DFT results

Task: estimate the optB86b-vdW result for Ga3AlS6 (space group Cm) (remark: doubtful: it includes the strain energy of another functional's geometry).
Answer: energy of formation -0.9 eV/atom

Task: estimate the GGA-PBE result for a (11-20)-oriented surface of Cd2 S1 Se1 (space group R3m, No. 160) (t_film = 4.3 Å).
Answer: computed band gap 2.0 eV

Task: estimate the DFT-LDA result for Fe2 Mn2 Nb1 Ti1 (space group Cmc2_1, No. 36).
Answer: volume 12 Å³/atom

Q: What does PW91 give for a (110)-oriented surface of tetrataenite (NiFe) (t_film = 10.5 Å)?
A: The density of states within about 0.2 eV of the Fermi level is 0.835 states/eV per atom, the spin polarisation near the Fermi level is -63.19 % and the largest spin moment on one atom is 2.982 μB.

Task: estimate the LAK result for a neutral sulfur-site vacancy (site 6 of 6) in Mo1 S3 Te1 W1 (space group P3m1, No. 156) (48-atom host supercell, chemical potentials taken from the elemental phases) (remark: doubtful: it includes the strain energy of another functional's geometry).
Answer: defect formation energy 2.8 eV

Q: What does SevenNet-0 (machine-learned potential) give for the (110) surface of CrSi2 (space group I4/mmm) (13.1 Å film)?
A: The surface energy is 1.6 J/m2.

Q: What does HSE06@PBE give for a (001)-oriented surface of monoclinic Ga2O3 (t_film = 11.3 Å)?
A: The computed band gap is 2.9 eV.
In the lab, bulk Ga2O3 (β, C2/m) shows an optical gap of 4.7 eV (single crystal, (001) face, UV transmission).

Task: estimate the vdW-DF-cx result for a free-standing 2D crystal of Pt2 S1 Se5 Sn1 (space group Cm, No. 8) (1L) (remark: doubtful: it includes the strain energy of another functional's geometry).
Answer: energy of formation -0.3 eV/atom